At the HSE06 level, Al<sub>2</sub>SiSe (I-42d) (remark: doubtful: it includes the strain energy of another functional's geometry) shows an E<sub>form</sub> of -0.38 eV per atom.

According to PBEsol, ordered Ba<sub>2</sub>PCl<sub>0.5</sub>Br<sub>0.5</sub> (P2/m) has a Debye temperature from elastic constants of 198.9 K.